| compound | theory | remark | energy required to break the bond at T = 0 K [eV] |
|---|---|---|---|
| gas-phase dissociation GaH(OMe) → Ga(OMe) + H | B2GP-PLYP-D3(BJ)//ωB97X-D3(BJ) | not checked against measurements | 0.98 |